Simulation summary

At the DFT (r2SCAN) level, the 48 Zn atoms in amorphous oxide of Ga and Zn in the atomic ratio 1:2 (defect-free, melt-quenched sample 4) (remark: not checked against measurements; a learned potential made the glass) shows a standard deviation of the initial-state Zn 1s core-level shift across atoms of 0.35 eV, a minimum initial-state Zn 1s binding energy shift relative to the mean of -0.70 eV and a largest upward shift of the Zn 1s core-level binding energy from its site-averaged value (initial-state model) of 1.08 eV. At the DFT (r2SCAN) level, the 12 Zn atoms in amorphous In-Ga-Zn-O (In:Ga:Zn = 3:2:1) (defect-free, melt-quenched sample 3) (remark: not checked against measurements; a learned potential made the glass) shows a standard deviation of the initial-state Zn 1s core-level shift across atoms of 0.19 eV, a minimum initial-state Zn 1s binding energy shift relative to the mean of -0.34 eV and a largest upward shift of the Zn 1s core-level binding energy from its site-averaged value (initial-state model) of 0.37 eV.